Simulation summary

We ran r2SCAN+rVV10 on Na3Tl2InI6 (#12) and found that its number of electrons in occupied 5p states per I atom is 5.5 and its mean energy of the filled iodine 5p states measured from the valence band edge is -2.07 eV.